First-principles data

PBEsol on HSE06 geometries gives Al on Hf's site next to a vacancy of O in monoclinic HfO2 (P21/c) (charge 0, spin 1/2, on the O site with 3 Hf at a mean 2.08 Å, about C1 symmetry, nucleus: Hf with 6 O at 2.03 to 2.25 Å, 3.41 Å from the atom with the most spin) (remark: hardly checked against measurements for such a metal; the orbital term is left out, and may be large; the isotropic part lacks core polarization) an A<sub>iso</sub>(¹⁷⁷Hf) of 122 MHz and an axial part (A∥ − A<sub>iso</sub>)/2 of the ¹⁷⁷Hf hyperfine tensor of 9.80 MHz.